Computed values

gas-phase reaction GaHBr2 → GaBr2 + H; ωB97M-V//PBE0-D3(BJ) (remark: not checked against measurements); bond dissociation enthalpy at 298 K 313.8 kJ/mol; Gibbs energy of reaction at 298 K and 1 bar 279 kJ/mol; Gibbs energy of reaction at 500 K and 1 bar 255 kJ/mol; Gibbs energy of reaction at 700 K and 1 bar 231 kJ/mol
gas-phase reaction Ir(iPr-amd)(chd) → Ir(iPr-amd) + chd, chd: 1,3-cyclohexadiene, iPr-amd: N,N'-diisopropylacetamidinato; ωB97M(2)//PBE0-D3(BJ) (remark: not checked against measurements); bond dissociation enthalpy at 298 K 441.2 kJ/mol
gas-phase reaction Ti(NH2)(OMe)3 → Ti(NH2)(OMe)2 + OMe; r2SCAN-D4//PBE0-D3(BJ) (remark: not checked against measurements); bond dissociation enthalpy at 298 K 394.7 kJ/mol
gas-phase reaction PtF3 → PtF2 + F; r2SCAN-D4//PBE0-D3(BJ) (remark: not checked against measurements; spin-orbit coupling is treated only roughly); bond dissociation enthalpy at 298 K 235.5 kJ/mol